Ca₂WTeO₈ [I-4, no. 82] by SevenNet-0 (machine-learned potential) => stiffness matrix element C44 18.00 GPa, isotropic Poisson ratio (VRH) 0.364, longitudinal sound speed in the polycrystalline material 4.283 km s⁻¹, polycrystalline transverse sound velocity 1.982 km s⁻¹, Debye characteristic temperature from elastic data 278.0 K
InGaPAs [I212121], -1.5% uniaxial strain along [010] by HSE06@PBE => theoretical band-gap energy 1.09 eV